Mg2TeSe (I-42d) was studied in r²SCAN+rVV10, where its per-axis rms displacement of Mg atoms from equilibrium at 0 K equals 0.062 Å, its per-axis rms displacement of Te atoms from equilibrium at 0 K equals 0.044 Å and its per-axis rms displacement of Se atoms from equilibrium at 0 K equals 0.047 Å.

nickel(II) antimonate (No. 136) was studied in r²SCAN+U, where its per-axis rms displacement of Ni atoms from equilibrium at 0 K equals 0.037 Å, its per-axis rms displacement of Sb atoms from equilibrium at 0 K equals 0.028 Å and its per-axis rms displacement of O atoms from equilibrium at 0 K equals 0.053 Å.

SrPdPt2O6 (Cmmm) was studied in r2SCAN, where its per-axis rms displacement of Sr atoms from equilibrium at 0 K equals 0.039 Å, its per-axis rms displacement of Pd atoms from equilibrium at 0 K equals 0.031 Å, its per-axis rms displacement of Pt atoms from equilibrium at 0 K equals 0.025 Å and its per-axis rms displacement of O atoms from equilibrium at 0 K equals 0.050 Å.

Within r2SCAN, S$_{5}$U$_{2}$Zr (No. 62) is found to have a per-axis rms displacement of U atoms from equilibrium at 0 K of 0.031 Å, a per-axis rms displacement of Zr atoms from equilibrium at 0 K of 0.037 Å and a per-axis rms displacement of S atoms from equilibrium at 0 K of 0.050 Å.

MgSeO3 (Pnma) was studied in r2SCAN, where its per-axis rms displacement of Mg atoms from equilibrium at 0 K equals 0.053 Å, its per-axis rms displacement of Se atoms from equilibrium at 0 K equals 0.035 Å and its per-axis rms displacement of O atoms from equilibrium at 0 K equals 0.056 Å.

SrCuInSe3 (P21/m) was studied in r²SCAN+rVV10, where its per-axis rms displacement of Sr atoms from equilibrium at 0 K equals 0.045 Å, its per-axis rms displacement of Cu atoms from equilibrium at 0 K equals 0.052 Å, its per-axis rms displacement of In atoms from equilibrium at 0 K equals 0.041 Å and its per-axis rms displacement of Se atoms from equilibrium at 0 K equals 0.044 Å.

Within r2SCAN, Cs$_{2}$Mo$_{3}$O$_{10}$ (No. 15) is found to have a per-axis rms displacement of Cs atoms from equilibrium at 0 K of 0.051 Å, a per-axis rms displacement of Mo atoms from equilibrium at 0 K of 0.041 Å and a per-axis rms displacement of O atoms from equilibrium at 0 K of 0.073 Å.

hexagonal lanthanum oxysulphide was studied in r2SCAN, where its per-axis rms displacement of La atoms from equilibrium at 0 K equals 0.032 Å, its per-axis rms displacement of O atoms from equilibrium at 0 K equals 0.059 Å and its per-axis rms displacement of S atoms from equilibrium at 0 K equals 0.051 Å.

Within r2SCAN, strontium vanadate fluoride (No. 176) is found to have a per-axis rms displacement of Sr atoms from equilibrium at 0 K of 0.042 Å, a per-axis rms displacement of V atoms from equilibrium at 0 K of 0.039 Å, a per-axis rms displacement of O atoms from equilibrium at 0 K of 0.065 Å and a per-axis rms displacement of F atoms from equilibrium at 0 K of 0.074 Å.

As$_{2}$Ni$_{4}$Sb$_{2}$Zr$_{3}$ (No. 121) was studied in r2SCAN, where its per-axis rms displacement of Zr atoms from equilibrium at 0 K equals 0.034 Å, its per-axis rms displacement of Ni atoms from equilibrium at 0 K equals 0.041 Å, its per-axis rms displacement of Sb atoms from equilibrium at 0 K equals 0.032 Å and its per-axis rms displacement of As atoms from equilibrium at 0 K equals 0.039 Å.

Within r2SCAN, AsMnV (No. 129) is found to have a per-axis rms displacement of V atoms from equilibrium at 0 K of 0.041 Å, a per-axis rms displacement of Mn atoms from equilibrium at 0 K of 0.047 Å and a per-axis rms displacement of As atoms from equilibrium at 0 K of 0.038 Å.

chalcopyrite-ordered AsGa$_{2}$Sb was studied in r²SCAN+rVV10, where its per-axis rms displacement of Ga atoms from equilibrium at 0 K equals 0.044 Å, its per-axis rms displacement of Sb atoms from equilibrium at 0 K equals 0.038 Å and its per-axis rms displacement of As atoms from equilibrium at 0 K equals 0.041 Å.